Formula; System; Method; Remark; net Bader charge of the adsorbate [e]; ΔΦ_ads [eV]; Highest-frequency harmonic mode of the adsorbate [cm^-1]
SiH3SiH2SiH2 on Si-terminated TaSi2(10-12) with 15.7 F atoms per nm² preadsorbed; cell cross-section 1.53 nm^2; rev-vdW-DF2; "the surface itself rearranges; the layer rearranges into a lower form than its reference; the layer has a lower arrangement that the search missed; the search may have missed a lower arrangement of the layer; may include a further rebuilding of the surface"; 0.30; -0.44; 2187
Rh(MeCp)(chd) adsorbed on Rh(211) precovered with 7.9 NH per nm²; 1.78 nm² cell, chd: 1,3-cyclohexadiene; rev-vdW-DF2; -; -0.03; -0.06; 3143
SiH2I2 adsorbed on Si-terminated MnP-type RhSi(011) (axes b < a < c) precovered with 10.1 F per nm²; 1.58 nm² cell; rev-vdW-DF2; "the surface itself rearranges; the layer rearranges into a lower form than its reference; the layer has a lower arrangement that the search missed; may include a further rebuilding of the surface"; 0.47; -0.87; 2262
H_ad on the Al-terminated Al3Ti(110) slab already carrying 15.0 F adatoms per nm²; cell cross-section 1.4 nm^2; rev-vdW-DF2; "the surface itself rearranges; the layer has a lower arrangement that the search missed; may include a further rebuilding of the surface"; -0.71; -0.03; 1557